Simulation summary

crystal & space group & system & functional & remark & ε(0) & experiment \\
\hline
Ga$_2$SiS & I-42d, tetragonal & - & r2SCAN+D4 & - & 14 & - \\
Al$_2$Ag$_2$S$_2$TeSe & P1, triclinic & - & DFT-r2SCAN & - & 9 & - \\
Mg2ZnO3 & Cc & -2.4% biaxial strain in the (001) plane & DFT-PBEsol & - & 7 & - \\
ordered AlP$_{0.4}$As$_{0.6}$ & I-4m2, tetragonal & under biaxial strain of -2% in the (110) plane & DFT-r2SCAN & - & 10 & - \\
BaTe$_3$ & P-42$_1$m, tetragonal & - & DFT-PBEsol & doubtful & 52 & - \\
ZnCN$_2$ & R-3m, rhombohedral & - & DFT-PBEsol & - & 16 & - \\
Al3GaO4 & C2 & - & DFT-PBEsol & - & 11 & - \\
Nb$_2$O$_5$ & C2/m, monoclinic & - & DFT-r2SCAN & - & 39 & Nb2O5 (amorphous): static permittivity = 40 \\
NbInSr$_2$O$_6$ & Fm-3m, cubic & - & r2SCAN+D3(BJ)-ATM & - & 104 & NbInSr2O6 (phase not stated): static permittivity = 26 (ceramic, microwave frequency) \\
Rb2AuAgSe2 & C2/m & - & DFT-PBEsol & - & 9 & - \\
GaInZn$_4$O$_7$ & P6$_3$/mmc, hexagonal & - & DFT-PBEsol & doubtful & 11 & - \\
BiBa$_2$K$_2$Sb & P-4m2, tetragonal & 1/1 SL & r2SCAN+D4 & - & 9 & - \\
AlNaRbCsH$_6$ & F-43m, cubic & under biaxial strain of +1% in the (001) plane & DFT-PBEsol & - & 9 & - \\
MgCaK$_2$As$_2$ & P-4m2, tetragonal & - & N12 & doubtful & 13 & - \\
OsNbLiGe & F-43m, cubic & - & N12 & - & 41 & - \\
AlZnSbTe & R3m, rhombohedral & - & DFT-r2SCAN & - & 11 & - \\
Li2RbPSe4 & No. 121 & - & DFT-PBEsol & - & 8 & - \\
Mo$_2$AgLaO$_8$ & I-4, tetragonal & under biaxial strain of +1.5% in the (001) plane & DFT-PBEsol & - & 15 & - \\
MgPbF6 & R-3 & on the lattice of CdPbF6 & DFT-PBEsol & - & 6 & - \\
wurtzite GaN & P63mc & +3% biaxial strain in the (10-10) plane, other dimensions held & DFT-r2SCAN & - & 11 & unstrained GaN (P63mc): static permittivity = 9 (300 K) \\
Nb$_2$Ba$_4$O$_9$ & P6$_3$/m, hexagonal & - & r2SCAN+D3(BJ) & - & 18 & - \\
MoBa$_3$O$_6$ & C2/m, monoclinic & - & DFT-PBEsol & - & 41 & - \\
SnTi$_2$Sr$_3$O$_9$ & P-3m1, trigonal & [11-20] axis strained uniaxially by -1.2% & DFT-r2SCAN & - & 84 & - \\
GaCuNa$_2$F$_6$ & C2/m, monoclinic & - & DFT-PBEsol & - & 5 & - \\